When the HF-mediated hydrolysis of the Si–Br bond on halogen-etched silicon in aqueous media (cluster model: Si(SiH3)3–Br) (1 M etchant, 3 more waters treated explicitly, associative channel) is calculated with ωB97M-V/C-PCM//B3LYP-D4 (remark: this method missed its lab check; another of the molecules may react from a side branch more easily; rough, as its top isn't a saddle), the activation free energy at 25 °C (largest rise from the reactants or any earlier minimum) is 38.2 kJ mol⁻¹ and the base-10 logarithm of the per-bond Eyring rate in s⁻¹ at 25 °C and an etchant concentration of 1 mol L⁻¹ is 6.1.
When Si-H bond scission in SiH2(NH2)-H by OH⁻ in aqueous solution, as a model of hydrogen-rich nitride or polysilazane (explicit solvation by 3 further H2O, 1 mol dm⁻³ etchant, associative mechanism as an alternative to the lowest route found) is calculated with ωB97M-V/C-PCM//B3LYP-D4 (remark: this method missed its lab check), the activation free energy at 25 °C (largest rise from the reactants or any earlier minimum) is 62.8 kJ mol⁻¹.
We ran ωB97M-V/C-PCM//B3LYP-D4 on the aqueous cleavage of the Si-C bond of Si(OSiH3)2(OH)-CH3 (a cluster model of a low-k organosilicate) by NH2O⁻ (3 further explicit waters, etchant at 1 mol/L, an alternative to the lowest path found, associative path) (remark: this method missed its lab check) and found that its activation free energy at 25 °C (largest rise from the reactants or any earlier minimum) is 148.9 kJ mol⁻¹.
When aqueous-phase scission of the scandium–oxygen bond in ScF2(H2O)-OSc(OH)2(H2O) (a molecular model for Sc2O3) by H2O2 (whose oxygen–oxygen bond stays intact) (+3 explicit H₂O, c(etchant) = 1 mol/L, metal first coordinates the entering group, alternative to the most favorable path found) is calculated with ωB97M-V/C-PCM//B3LYP-D4 (remark: this method missed its lab check; the metal has fewer neighbors than in many solids, so may react far more easily than its film; the metal may hold too few waters; ωB97M-V's barriers on metals are below measured ones; forms with a further bridge, which can be much lower, were left out), the activation free energy at 25 °C (largest rise from the reactants or any earlier minimum) is 50.9 kJ mol⁻¹.
We ran r2SCAN-D4/SMD//B3LYP-D4 on the aqueous cleavage of the Si-O bond of Si(OH)2-O in the ring Si(OH)2O(SiH2O)4 (a cluster model of SiO2) by H2F3⁻ (1 M etchant, 3 more waters treated explicitly, associative channel) (remark: this method missed its lab check) and found that its activation free energy at 25 °C (largest rise from the reactants or any earlier minimum) is 33.1 kJ mol⁻¹ and its base-10 logarithm of the per-bond Eyring rate in s⁻¹ at 25 °C and an etchant concentration of 1 mol L⁻¹ is 7.0.
We ran ωB97M-V/C-PCM//B3LYP-D4 on the oxidation of the Si–Ge linkage in the SiGe model compound Si(OH)3–Ge(GeH3)3 with AcOOH in H2O (multistep oxidation in 1 M etchant with 3 extra explicit solvent waters) (remark: this method missed its lab check; ωB97M-V's barriers for Ge and SiGe are far above those from measured etch rates) and found that its activation free energy at 25 °C (largest rise from the reactants or any earlier minimum) is 93.0 kJ mol⁻¹ and its base-10 logarithm of the per-bond Eyring rate in s⁻¹ at 25 °C and an etchant concentration of 1 mol L⁻¹ is -3.5.
We ran r2SCAN-D4/SMD//B3LYP-D4 on aq. H2O2 oxidation of In(OH)2(H2O)-PH2 (In-P bond, InP cluster model) (pathway other than the lowest located, oxidation via two or more elementary steps, 4 additional waters treated explicitly, 1 molar etchant) (remark: this method missed its lab check; the metal has fewer neighbors than in many solids, so may react far more easily than its film; the metal may hold too few waters; ωB97M-V's barriers on metals are below measured ones) and found that its activation free energy at 25 °C (largest rise from the reactants or any earlier minimum) is 69.0 kJ mol⁻¹.
When the aqueous oxidation of the Ge-Si bond of Ge(OH)-Si at a corner of a ten-atom cage cut from silicon and capped with H, as on a (111) face, with Si elsewhere (a cluster model of SiGe) by H2O2 (multistep oxidation in 1 M etchant with 3 extra explicit solvent waters) is calculated with PBE0-D3(BJ)/SMD//B3LYP-D4 (remark: this method missed its lab check; ωB97M-V's barriers for Ge and SiGe are far above those from measured etch rates), the activation free energy at 25 °C (largest rise from the reactants or any earlier minimum) is 85.7 kJ mol⁻¹ and the base-10 logarithm of the per-bond Eyring rate in s⁻¹ at 25 °C and an etchant concentration of 1 mol L⁻¹ is -2.2.
We ran LC-ωPBE-D3(BJ)/SMD//B3LYP-D4 on Si-N bond breaking by H2O in the water-solvated SiF3-N(CH3)2 cluster model of SiCN (alternative associative route rather than the lowest found, in neat water with 3 additional explicit waters) (remark: this method missed its lab check; a structure keeps a stray imaginary mode; ωB97M-V's Si-N barriers are far below those from measured etch rates) and found that its activation free energy at 25 °C (largest rise from the reactants or any earlier minimum) is 51.8 kJ mol⁻¹.
When aqueous PAA/HF oxidation of the Si-H bond, with Si(SiH3)(OH)2-H as a cluster model of silicon (3 extra explicit water molecules, etchant 1 M with components pre-complexed, non-lowest alternative, concerted one-step oxidation) is calculated with LC-ωPBE-D3(BJ)/SMD//B3LYP-D4 (remark: this method missed its lab check), the activation free energy at 25 °C (largest rise from the reactants or any earlier minimum) is 146.8 kJ mol⁻¹.
We ran LC-ωPBE-D3(BJ)/SMD//B3LYP-D4 on aqueous Si–O scission in a SiF3-OSiH3 cluster used to model SiO2 (H2O as the attacking species, F⁻ as the assisting anion) (explicit solvation by 3 further H2O, 1 mol dm⁻³ etchant, associative mechanism as an alternative to the lowest route found) (remark: this method missed its lab check; rough, as a constrained structure stands in for a saddle) and found that its activation free energy at 25 °C (largest rise from the reactants or any earlier minimum) is 44.4 kJ mol⁻¹.
We ran LC-ωPBE-D3(BJ)/SMD//B3LYP-D4 on the aqueous cleavage of the Nb-N bond of NbO(OH)2-NHNbO(OH)2 (a cluster model of the oxidised surface of a nitride of Nb) by H2O2 (keeping its O-O bond) (3 further explicit waters, etchant at 1 mol/L, an alternative to the lowest path found, a path on which the metal first binds the new group) (remark: this method missed its lab check; the metal has fewer neighbors than in many solids, so may react far more easily than its film; the metal may hold too few waters; ωB97M-V's barriers on metals are below measured ones; forms with a further bridge, which can be much lower, were left out) and found that its activation free energy at 25 °C (largest rise from the reactants or any earlier minimum) is 47.3 kJ mol⁻¹.